Computed values

a-InGaZnO$_{4}$, O atom (bonded to 2 In, 1 Ga and 1 Zn; 3.60 Å from the defect) at an O vacancy holding one H (charge -1; as H on metal; the missing O was bonded to 1 In, 1 Ga and 1 Zn; nearest metals In at 1.8 Å, Zn at 1.9 Å, Ga at 2.1 Å, In at 2.7 Å and In at 3.5 Å)
functional: r2SCAN
remark: not checked against measurements; a learned potential made the glass; it may ionize in a larger cell; metals trap two of the electrons, and in HSE06 such forms are almost never as stable as charge +1; without the cell's charged background, about 0.2 eV higher per unit of positive charge; with the core hole its sign may differ
initial-state ΔBE(O 1s) vs. the O mean in the defect-free film: 0.58 eV
O 1s BE shift (initial state only, same atom, defective minus pristine): 0.10 eV